Al2SnCl8 (space group C2/c) by r2SCAN+rVV10 shifted to the HSE06 gap -> refractive index at long wavelengths 1.79, electronic permittivity 3.21, refractive index at 589 nm 1.83, birefringence at long wavelengths 0.016, birefringence at 589 nm 0.018, Abbe number 27
Br1 C1 La1 N2 (space group P21/m, No. 11) by r2SCAN shifted to the HSE06 gap -> refractive index at long wavelengths 2.14, electronic permittivity 4.58, refractive index at 589 nm 2.20, birefringence at long wavelengths 0.432, birefringence at 589 nm 0.483, Abbe number 25